Simulation summary

- reaction Si(CH3)3(OCH2CH3) + H2O → CH3CH2OH + Si(OH)(CH3)3 in aqueous solution, pure water as a continuum only, non-dissociated solutes at 1 mol/L: ωB97M-V/C-PCM//B3LYP-D4 (remark: checked against only a few measurements) free-energy change ΔG from reactants to products at 25 °C -9.4 kJ mol⁻¹
- tetragonal NiZn: optB88-vdW//rev-vdW-DF2 (remark: not checked against measurements) formation enthalpy at 298 K including harmonic vibrational contributions -0.255 eV atom⁻¹
- Mo((CH3)3CN)2 adsorbed on Si-terminated hexagonal MoSi2(10-11): rev-vdW-DF2 shortest Mo-Si distance (adsorbate Mo, surface Si) 2.38 Å, shortest molybdenum-molybdenum bond from adsorbate to surface 2.70 Å, shortest N-Si distance (adsorbate N, surface Si) 1.74 Å, shortest N-Mo distance (adsorbate N, surface Mo) 2.27 Å, maximum C-C bond length within the adsorbate 1.54 Å, molybdenum–carbon bond length in the adsorbate 2.63 Å
- monoclinic HfO2 (P2_1/c), Au interstitial defect: r2SCAN net atomic charge of Au from Bader analysis, defect charge state +3 1.04 e, net atomic charge of Au from Bader analysis, defect charge state +2 0.69 e, net atomic charge of Au from Bader analysis, defect charge state +1 0.31 e, net atomic charge of Au from Bader analysis, defect charge state -1 -0.53 e
- CH2CHOH on the (111) surface of copper: r2SCAN+rVV10//rev-vdW-DF2 (remark: the same calculation in rev-vdW-DF2 missed its lab check on binding energies) harmonic Gibbs free energy of adsorption at 10 Pa and 200 °C 0.48 eV, harmonic Gibbs free energy of adsorption at 10 Pa and 300 °C 0.71 eV, harmonic Gibbs free energy of adsorption at 10 Pa and 400 °C 0.95 eV
- gas-phase dissociative electron attachment e⁻ + PH2Me → PH2 + CH3⁻: ωB97M-V//ωB97X-D3(BJ) (remark: not checked against measurements) thermodynamic energy threshold E_thr at 0 K 3.01 eV
- the gas-phase dissociative electron attachment e⁻ + Sn(OMe)3 → Sn(OMe)2⁻ + OCH3: r2SCAN-D4//ωB97X-D3(BJ) (remark: not checked against measurements) thermodynamic energy threshold E_thr at 0 K 0.47 eV
- amorphous mixed oxide of indium, gallium and zinc in the atomic proportions 3:1:1, In atom (neighbours O at 2.12, 2.13, 2.19, 2.22 and 2.26 Å; nearest metal Ga at 2.98 Å; 2.14 Å from the defect) at an O vacancy (charge +1; the missing O was bonded to 3 In; nearest metals In at 2.1 Å, In at 2.1 Å, In at 2.1 Å, Ga at 3.5 Å and In at 3.8 Å): r2SCAN (remark: a learned potential made the glass; this form is never the stable one in HSE06) s-like net spin within the atom's PAW radius 0.025 electrons, α minus β p-electron population in the atom's PAW sphere 0.023 electrons, d contribution to the atomic spin moment inside the PAW sphere 0.006 electrons
- amorphous In-Zn oxide (In:Zn = 5:1), O atom (bonded to 3 In and 1 Zn; 2.66 Å from the defect) at an O vacancy holding two H (charge +2; as one H on metal and a hydroxyl; the missing O was bonded to 3 In; nearest metals In at 2.1 Å, In at 2.1 Å, In at 2.3 Å, In at 3.4 Å and In at 3.6 Å): r2SCAN (remark: not checked against measurements; a learned potential made the glass; includes a lasting rearrangement of the glass; without the cell's charged background, about 0.2 eV higher per unit of positive charge; with the core hole its sign may differ) initial-state chemical shift of the O 1s binding energy from its mean in the defect-free film 0.70 eV, initial-state O 1s core-level binding energy shift relative to the same atom in the defect-free structure 0.39 eV
- InGaZnO4 in a low-density amorphous state at 5.53 g/cm³, O atom (bonded to 3 In and 1 Zn; 3.76 Å from the defect) at an O vacancy holding one H (charge -1; as H on metal; the missing O was bonded to 3 In and 1 Zn; nearest metals In at 1.7 Å, Zn at 2.0 Å, In at 2.5 Å, In at 2.7 Å and In at 2.8 Å): LAK on r2SCAN geometries (remark: such values missed their lab check; a learned potential made the glass; it may ionize in a larger cell; metals trap two of the electrons, and in HSE06 such forms are almost never as stable as charge +1) NQCC C_Q for ¹⁷O -2.13 MHz
- a shorted capacitor of wurtzite Zn0.67Mg0.33O (0001) between Ta-ended TaN(111) electrodes, 8 cation planes thick, ordered alloy with zigzag chains of the rarer cation, rock-salt TaN strained to fit the film, single domain, at the interface that the polarization points away from: r2SCAN+rVV10 (remark: not checked against measurements; an interface reacted) density of atomic contacts across the interface between film-side O and electrode-side Ta 18.4 per nm², closest O(film)···Ta(electrode) contact 1.98 Å, mean separation of film O and electrode Ta atoms in contact across the interface 2.04 Å, density of atomic contacts across the interface between film-side Zn and electrode-side Ta 22.0 per nm², closest Zn(film)···Ta(electrode) contact 2.86 Å, mean separation of film Zn and electrode Ta atoms in contact across the interface 3.02 Å
- amorphous In2O3, O atom (neighbours In at 2.04 Å (which has 5 O), In at 2.07 Å (5 O), In at 2.16 Å (5 O); 2.89 Å from the defect) at an O vacancy (charge 0; the missing O was bonded to 4 In; nearest metals In at 1.6 Å, In at 2.1 Å, In at 2.1 Å and In at 2.7 Å), spectrum broadened by 1 eV, photon energies calibrated using the experimental ZnO peak: r2SCAN with half a core hole (remark: such values missed their lab check; a learned potential made the glass; it may ionize in a larger cell) E_onset (O K-edge, σ = 0.25 Mb) 530.95 eV, O K-edge absorption centroid position in the 528–548 eV window 538.23 eV, O K-edge XAS peak position (1st of 3 peaks) 533.0 eV, photon energy of O K-edge absorption peak 2 of 3 537.0 eV, energy position of peak 3 of 3 in the O K-edge absorption spectrum 543.7 eV
- one Re atom on a free-standing h-BN sheet, one layer thick, with a 21.8° grain boundary built from 5-7 dislocation cores with B-B bonds, TS for passing through the sheet: r2SCAN+rVV10 out-of-plane position relative to the sheet centre plane 0.45 Å, QTAIM charge of Re 0.46 e, Re magnetic moment (Hirshfeld) 0.63 μB, total magnetic moment 1 μB, shortest Re-N distance 1.89 Å, shortest Re-B distance 1.92 Å
- the gas-phase protolysis SiF4 + HCOOH → SiF3OCHO + HF: transition-state theory with Eckart tunneling on CCSD(T)//ωB97X-D3(BJ) (remark: the same calculation in ωB97M-V missed its lab check on rates) log₁₀[k_∞(100 °C)/(cm³ molec⁻¹ s⁻¹)] -22.9, log₁₀[k_∞(200 °C)/(cm³ molec⁻¹ s⁻¹)] -21.1, log₁₀[k_∞(300 °C)/(cm³ molec⁻¹ s⁻¹)] -19.9, log₁₀[k_∞(400 °C)/(cm³ molec⁻¹ s⁻¹)] -19.0
- amorphous Si3N4 with 4.3 NH2 and 4.3 NH per 100 Å² of surface, reaction N-H* + Ru(PhEt)(Et-chd) → N-Ru(Et-chd)(PhEt·H)* (Ru(PhEt)(Et-chd) = (1-ethyl-1,4-cyclohexadiene)(ethylbenzene)ruthenium) at a full inhibitor layer of acetic acid (bound by AcOH + NH2* → C2H3O2* + NH3; 4.3 per nm²), less one molecule per cell,, lateral cell area: 1.16 nm²: HSE06-D3(BJ)//r2SCAN+rVV10 (remark: not checked against measurements; its edge-sharing tetrahedra may be unusually reactive; one patch of a glass that a learned potential made; the slab has a lower form) reaction energy to the adsorbed products, relative to the separated reactants 1.13 eV
- TiCl4 on an initially clean, non-crystalline Al2O3 surface, molecularly adsorbed at 0.90 per nm²: ωB97M-V//r2SCAN+rVV10 (remark: not checked against measurements; one small patch, and a learned potential made the glass; at best metastable, as a reacted form is lower in r2SCAN+rVV10) adsorption energy, defined as E(adsorbate/surface) − E(surface) − E(free adsorbate) -2.47 eV